DFT results

Calculations on BaCaAg2As2 (P-3m1, trigonal) with AM05 yield a calculated band gap of 0.0 eV.